First-principles data

Compound	System	Theory	Remark	Initial-state O 1s core-level binding energy shift relative to the O average in the defect-free film [eV]	Initial-state O 1s core-level shift (CLS) from the same atom's binding energy in the pristine structure [eV]
InGaZnO₄ (amorphous)	O atom (bonded to 1 In, 1 Ga and 1 Zn; 2.72 Å from the defect) at an O vacancy holding one H (charge -1; as H on metal; the missing O was bonded to 2 Ga and 1 Zn; nearest metals Zn at 1.6 Å, Ga at 1.8 Å, Ga at 1.9 Å, Zn at 3.2 Å and In at 3.3 Å)	r2SCAN	not checked against measurements; a learned potential made the glass; it may ionize in a larger cell; metals trap two of the electrons, and in HSE06 such forms are almost never as stable as charge +1; without the cell's charged background, about 0.2 eV higher per unit of positive charge; with the core hole its sign may differ	-0.71	-0.10